Computed values

At the r²SCAN level, Ga2Zr5Sb (space group I4/mcm) shows a reflectance (450 nm) of 42 %, a reflectance (550 nm) of 43 %, a reflectance (633 nm) of 45 % and a reflectance (650 nm) of 46 %.
According to r2SCAN+rVV10, Rb2Te2Se3 (space group C2/m) has a reflectance (450 nm) of 30 %, a reflectance (550 nm) of 51 %, a reflectance (633 nm) of 46 % and a reflectance (650 nm) of 45 %.
At the r²SCAN level, Ta4GeC2Sb (space group P-6m2) shows a reflectance (450 nm) of 50 %, a reflectance (550 nm) of 53 %, a reflectance (633 nm) of 57 % and a reflectance (650 nm) of 58 %.
According to r²SCAN, In5RhYb (space group P4/mmm) has a reflectance (450 nm) of 63 %, a reflectance (550 nm) of 61 %, a reflectance (633 nm) of 64 % and a reflectance (650 nm) of 64 %.